Simulation summary

HSE06 run on Rb3HgMn2Br9 (P-3m1) finished: sizes of the largest moments within atomic spheres (Mn) = 4.51 μB
HSE06 run on LaRhPdP2 (P4/nmm) finished: sizes of the largest moments within atomic spheres (Rh) = 0.44 μB
HSE06 run on Sr6NbO8 (Fm-3m) finished: sizes of the largest moments within atomic spheres (Nb) = 0.46 μB
HSE06 run on AgCrCl6 (C2/m) finished: sizes of the largest moments within atomic spheres (Cr) = 2.68 μB, sizes of the largest moments within atomic spheres (Ag) = 0.17 μB, sizes of the largest moments within atomic spheres (Cl) = 0.13 μB
HSE06 run on Cu3(OH)2F4 (P21/c) finished: sizes of the largest moments within atomic spheres (Cu) = 0.80 μB
HSE06 run on FeSn2O2Cl2 (C2/m) finished: sizes of the largest moments within atomic spheres (Fe) = 3.38 μB
HSE06 run on Cs3Ba(PO4)2 (C2/m) finished: sizes of the largest moments within atomic spheres (O) = 0.27 μB
HSE06 run on NaO3 (Imm2) finished: sizes of the largest moments within atomic spheres (O) = 0.31 μB
HSE06 run on Sr2InMoO6 (P21/c) finished: sizes of the largest moments within atomic spheres (Mo) = 0.51 μB
HSE06 run on Ba3V2O7 (I4/mmm) finished: sizes of the largest moments within atomic spheres (V) = 0.77 μB
HSE06 run on Na3Fe3(PO4)4 (C2/c) finished: sizes of the largest moments within atomic spheres (Fe) = 4.06 μB, sizes of the largest moments within atomic spheres (O) = 0.11 μB
HSE06 run on Fr2AgCl4 (P4/mmm) finished: sizes of the largest moments within atomic spheres (Ag) = 0.39 μB, sizes of the largest moments within atomic spheres (Cl) = 0.13 μB
HSE06 run on Ca2V3O8 (P63) finished: sizes of the largest moments within atomic spheres (V) = 0.76 μB
HSE06 run on Be2CoBr6 (C2/c) finished: sizes of the largest moments within atomic spheres (Co) = 2.63 μB
HSE06 run on C5H9Cl5MoNO2 (P21) finished: sizes of the largest moments within atomic spheres (Mo) = 0.38 μB
HSE06 run on Ba4AlP4 (P42/nmc) finished: sizes of the largest moments within atomic spheres (P) = 0.12 μB
HSE06 run on C14H12CuN6O2S2 (P-1) finished: sizes of the largest moments within atomic spheres (Cu) = 0.74 μB
HSE06 run on CrSnO(BO3) (Pnma) finished: sizes of the largest moments within atomic spheres (Cr) = 2.42 μB
HSE06 run on K2Ni2CoO6 (C2/m) finished: sizes of the largest moments within atomic spheres (Co) = 0.98 μB, sizes of the largest moments within atomic spheres (Ni) = 0.92 μB, sizes of the largest moments within atomic spheres (O) = 0.12 μB
HSE06 run on NiIr3O6 (P2/m) finished: sizes of the largest moments within atomic spheres (Ni) = 1.70 μB, sizes of the largest moments within atomic spheres (Ir) = 0.35 μB
HSE06 run on Mg(VO)4(PO4)4 (P1) finished: sizes of the largest moments within atomic spheres (V) = 0.74 μB
HSE06 run on AgNb4S8 (R3m) finished: sizes of the largest moments within atomic spheres (Nb) = 0.54 μB
HSE06 run on V2O2F3 (P-1) finished: sizes of the largest moments within atomic spheres (V) = 1.50 μB
HSE06 run on Sc2CrSbO8 (Cmmm) finished: sizes of the largest moments within atomic spheres (Cr) = 1.04 μB, sizes of the largest moments within atomic spheres (O) = 0.12 μB
HSE06 run on Li2MoBr6 (R-3) finished: sizes of the largest moments within atomic spheres (Mo) = 1.54 μB
HSE06 run on MnRhAsO6 (P-31c) finished: sizes of the largest moments within atomic spheres (Mn) = 3.80 μB, sizes of the largest moments within atomic spheres (Rh) = 0.52 μB, sizes of the largest moments within atomic spheres (O) = 0.10 μB
HSE06 run on Zn2FeSbO6 (R3) finished: sizes of the largest moments within atomic spheres (Fe) = 4.05 μB, sizes of the largest moments within atomic spheres (O) = 0.10 μB
HSE06 run on InMo4O6 (P4/mbm) finished: sizes of the largest moments within atomic spheres (Mo) = 1.09 μB
HSE06 run on Ni5Te4 (I4/m) finished: sizes of the largest moments within atomic spheres (Ni) = 1.00 μB
HSE06 run on Cs3AgCu2Cl8 (C2/m) finished: sizes of the largest moments within atomic spheres (Cu) = 0.67 μB, sizes of the largest moments within atomic spheres (Cl) = 0.10 μB
HSE06 run on Sr2V3O9 (P21/c) finished: sizes of the largest moments within atomic spheres (V) = 0.72 μB
HSE06 run on C16H11Cl2CuN3O2 (P-1) finished: sizes of the largest moments within atomic spheres (Cu) = 0.69 μB